Simulation summary

Compound & Symmetry & Method & Result \\
\hline
Cd$_{5}$MgSTe$_{5}$ & P3m1, trigonal & DFT-r2SCAN & density 5.223 g/cm³; mean distance to the nearest neighbour 2.754 Å; lattice constant a 4.548 Å; lattice constant c 22.30 Å; mean distance from the Mg site to its 4 nearest neighbours 2.789 Å \\
RbCsAg$_{3}$AuSb$_{2}$ & Cm, monoclinic & DFT-r2SCAN & density 5.401 g/cm³; mean distance to the nearest neighbour 2.927 Å; lattice constant a 17.98 Å; lattice constant b 5.858 Å; lattice constant c 5.911 Å; β of the conventional cell 103.9 ° \\
Ti$_{3}$TaO$_{7}$ & C222$_{1}$, orthorhombic & DFT-PBEsol & density 6.345 g/cm³; mean distance to the nearest neighbour 1.976 Å; lattice constant a 7.392 Å; lattice constant b 9.905 Å; lattice constant c 6.241 Å; mean distance from the Ti site to its first shell of neighbours 2.152 Å \\
Ag2Au4In & Cm & DFT-r2SCAN & density 14.77 g/cm³; mean distance to the nearest neighbour 2.897 Å; lattice constant a 9.306 Å; lattice constant b 4.107 Å; lattice constant c 6.639 Å; β of the conventional cell 97.74 ° \\